First-principles data

Task: estimate the r2SCAN on r2SCAN+rVV10 geometries result for a surface Hf atom (bonded to 6 O, and to N of the adsorbate; 1.5 Å below the adsorbate-free surface's top heavy atom; one of 2 alike) beside intact adsorbed Mo(NtBu)2(NMe2)2 on hydroxylated m-HfO2(-111) with terminal and bridging OH coverages of 2.3 and 2.3 nm⁻² (surface coverage 0.57 nm⁻²).
Answer: Bader charge of Hf (ground state) 2.65 e, Bader charge of Hf (with the core hole, counting its charge) 2.77 e and range of the initial-state Hf 4f7/2 shifts over the like atoms (highest less lowest) 0.23 eV